α-cristobalite SiO2(101) with 4.9 single silanols per nm², band of the rock of CH3 bonded to C (mixed with the rock of CH2 bonded to C and O; the 3rd highest in wavenumber of 3 such; one mode per cell) at the reacting site after the step O-H* + SiMe3(OEt) → O-SiMe2(OEt)* + CH4, 1.6 nm² cell by r2SCAN+rVV10 (remark: not checked against measurements; the product may have lower forms) -> IR intensity per cell with the field normal to the surface 0.7 km/mol
gas-phase dissociative ionization e⁻ + ScH(OiPr)2 → Sc(OiPr)2 + H⁺ + 2 e⁻ by B2GP-PLYP-D3(BJ)//ωB97X-D3(BJ) (remark: not checked against measurements) -> 0 K thermochemical threshold energy 16.57 eV
carbon substituting for silicon with added hydrogen close to the interface of SiO2 with the (0001) and (000-1) faces of 4H-SiC, d = 6.4 Å into 4H-SiC, interface 2: SiO2/C-face 4H-SiC(000-1) by HISS (remark: one site in one model; the passivant doesn't stay bonded at the defect; not checked against measurements) -> binding energy with respect to atomic H (positive = exothermic binding), q = 0 → 0 1.72 eV, binding energy of H relative to the gas-phase atom (Fermi energy at the valence-band maximum of 4H-SiC, positive if favourable) 3.43 eV, hydrogen binding energy referenced to the isolated atom (Fermi energy at the center of the 4H-SiC bandgap, positive if favorable) 1.72 eV
platinum dialuminide (PtAl2) in Fm-3m, vacancy-assisted K migration, substitutional on the Al site, paired with V_Al by PBEsol on r2SCAN geometries (remark: not checked against measurements; activation energies built on it missed their lab check) -> 3D migration barrier 1.72 eV